DFT results

Q: What does DFT (r2SCAN) give for tetragonal MgO6RuTe in P42nm, no. 102?
A: The valence-band hole effective mass within the ab plane is 9.4 m_e and the hole effective mass along the c axis is 1.8 m_e.

Q: What does DFT (r2SCAN) give for monoclinic Mn2S8Ti3 in C2/m, no. 12?
A: The hole effective mass mh* at 29° to the [101] axis is 1.8 m_e, the effective hole mass parallel to b is 2.1 m_e and the hole effective mass mh* at 6° to the [10−1] axis is 3.5 m_e.

Task: estimate the DFT (r2SCAN) result for hexagonal AcHS in P63/mmc, no. 194.
Answer: valence-band hole effective mass within the ab plane 2.2 m_e and hole effective mass along the c axis 1.1 m_e

Q: What does r2SCAN+rVV10 give for orthorhombic Br3CsHRb in Cmcm, no. 63?
A: The hole effective mass along the c axis is 1.6 m_e and the mh* (∥ a) is 30 m_e.

Q: What does DFT (r2SCAN) give for Cs2Ag(CO3)2 in C2/m?
A: The effective hole mass parallel to b is 0.15 m_e.

Q: What does DFT (r2SCAN) give for tetragonal Cl2CsF8Rb in I-4, no. 82?
A: The valence-band hole effective mass within the ab plane is 7.5 m_e and the hole effective mass along the c axis is 3.0 m_e.

Q: What does r2SCAN+U give for trigonal CoO6Sb2 in P-31m, no. 162?
A: The valence-band hole effective mass within the ab plane is 6.2 m_e and the hole effective mass along the c axis is 26 m_e.

Q: What does r2SCAN+rVV10 give for monoclinic Na3ScTb2Te6 in C2/m, no. 12?
A: The mh* (∥ a) is 0.34 m_e, the effective hole mass parallel to b is 0.35 m_e and the hole effective mass perpendicular to the ab plane is 2.5 m_e.

Task: estimate the DFT (r2SCAN) result for tetragonal BrF2K2Na in P4/mmm, no. 123.
Answer: valence-band hole effective mass within the ab plane 1.6 m_e

Task: estimate the DFT (r2SCAN) result for monoclinic AlCa2GeP in P21/m, no. 11.
Answer: effective hole mass parallel to b 0.11 m_e, hole effective mass perpendicular to the ab plane 0.89 m_e and mh* (∥ a) 3.2 m_e

Q: What does r2SCAN+U give for NaCo2(SeO4)2(OH)·H2O in Cm?
A: The effective hole mass parallel to b is 2.7 m_e, the effective hole mass along a direction tilted 6° from the normal to the b–c plane is 4.8 m_e and the m* of holes at 6° from the c-axis is 17 m_e.

Q: What does DFT (r2SCAN) give for orthorhombic MgH4C4O6 in I222, no. 23?
A: The effective hole mass parallel to b is 3.4 m_e, the mh* (∥ a) is 4.0 m_e and the hole effective mass along the c axis is 4.7 m_e.